Simulation summary

V_O + 2 H near the m-HfO2(001)/a-SiO2 interface, 1.5 Å into the monoclinic HfO2 from interface 1 / hybrid DFT (HSE06) (remark: one site in one model; this method missed its lab check) / isotropic 177Hf hyperfine parameter at the most spin-polarized atom in charge state -1: -74.4 MHz
V_O defect in the interface region of a-HfO2 on a-Al2O3, 0.5 Å into the amorphous HfO2 from interface 2, at a site bonded to 1 Al + 3 Hf / hybrid DFT (HSE06) (remark: one site in one model; this method missed its lab check) / isotropic 177Hf hyperfine parameter at the most spin-polarized atom in charge state +1: 210.0 MHz